Simulation summary

| Formula | Space group | Case | Method | Remark | Result |
|---|---|---|---|---|---|
| Mg₂YbWO₆ | R3, rhombohedral | - | PBEsol | - | formation energy -2.8 eV/atom |
| TaFeAs | P-62m, hexagonal | - | HSE06 | doubtful: it relaxed to a cell whose proportions differ from the given one's by over 8% | density of states within about 0.2 eV of the Fermi level 0.281 states/eV per atom; spin polarisation near the Fermi level 11.28 %; shear modulus (Hill average) 53.46 GPa; Young's modulus (Hill average) 143.9 GPa; elastic constant C11 222.6 GPa; elastic constant C12 131.2 GPa |
| CuFeBi | P4/nmm | - | rVV10 | - | formation energy 0.2 eV/atom |
| Cu2In2Se2TeS | P1 | - | PBEsol | - | formation energy -0.4 eV/atom |
| Sr₂ZrO₂Te₂ | I4/mmm, tetragonal | - | LDA | without LO-TO splitting | highest zone-center phonon frequency 398 cm-1 |
| ordered Mg₀.₄Cd₀.₄Hg₀.₂Te | Cm, monoclinic | +2% biaxial strain in the (001) plane | HSE06 | - | calculated band gap 1.6 eV |
| Mo₃VSe₃Te₅ | P3m1, trigonal | at 6 GPa | r²SCAN+rVV10 | - | net magnetic moment 0.1 μB/atom |
| Ti2W5 | C2/m | -0.8% uniaxial strain along [010] | r²SCAN | - | lattice constant a 10.05 Å; lattice constant b 3.148 Å; lattice constant c 7.126 Å; density 15.10 g/cm³; mean distance to the nearest neighbour 2.708 Å; shortest distance from Ti to its first shell of neighbours 2.740 Å |
| FeCo₄Sn₅ | P4/mmm, tetragonal | - | PBEsol | - | net magnetic moment 0.4 μB/atom |
| Sc₂CuAgO₄ | C2/m, monoclinic | at 4.5 GPa | WC | - | calculated band gap 2.2 eV |
| C₅H₃I₂N | Fmm2, orthorhombic | +1.5% uniaxial strain along [100], other dimensions held | DD-RSH-CAM | - | calculated smallest direct gap 5.958 eV |
| NiCo₂Cu₂Al | Imm2, orthorhombic | - | PBEsol | - | formation energy 0.0 eV/atom |
| CdGePSb | P1, triclinic | P1 order with 58% unlike pairs | MACE-MPA-0+D3(BJ) (machine-learned potential) | - | transverse speed of sound in a polycrystal 1.581 km/s; elastic Debye temperature 179.1 K |
| Al₂SeSCl₂ | Pm, monoclinic | -2.4% uniaxial strain along [010] | GW (G₀W₀@HSE06) | - | calculated smallest direct gap 6.025 eV; median energy of the optical transitions 10.02 eV |
| RbKTe5 | Cm | - | N12 | - | formation energy -0.5 eV/atom |
| Y₆As₂SbBi₃ | C2/m, monoclinic | - | HSE06 | - | calculated band gap 0.0 eV |
| TeP2O6F2 | P-3 | - | r²SCAN+rVV10 | - | hole mass (harmonic mean over directions) 2.850 m_e |
| Y₂TaCo₂ | Immm, orthorhombic | - | PBEsol | - | volume 19 Å³/atom |
| Zr₃GeO₈ | I-42m, tetragonal | +1.6% uniaxial strain along [001] | AM05 | - | calculated smallest direct gap 4.272 eV |
| Na2HgSnS2Te2 | Fmm2 | +1% uniaxial strain along [001] | HSE06 | - | lattice constant a 8.344 Å; lattice constant b 8.951 Å; lattice constant c 13.96 Å; density 4.360 g/cm³; mean distance to the nearest neighbour 2.613 Å; shortest distance from Na to its first shell of neighbours 2.741 Å |
| Cr₂TeO₆ | P4₂/mnm, tetragonal | spins ferromagnetic | PBEsol | - | net magnetic moment 0.5 μB/atom |
| V₂Sn₃S₆Se₄ | P3m1, trigonal | +3% uniaxial strain along [11-20] | LDA | - | net magnetic moment 0.1 μB/atom |
| Ag₆AsPO₈ | R3, rhombohedral | -4.5% biaxial strain in the (10-10) plane | PBEsol | doubtful: this method may have relaxed the cell to another structure than the given one | calculated band gap 0.2 eV |
| Zr3Ga5 | Pmmm | - | PBEsol | - | calculated band gap 0.0 eV |